DFT results

crystal & case & theory & P-Ge distance of the bond formed in the reaction, in the product geometry [Å] & H-Ge distance of the bond formed in the reaction, in the product geometry [Å] \\
\hline
Ge(100) (2×1) reconstructed surface with every dimer atom capped by one H & reaction PH3 → PH2* + H*, cell footprint 1.28 nm² & r2SCAN+rVV10 & 2.35 & 1.53 \\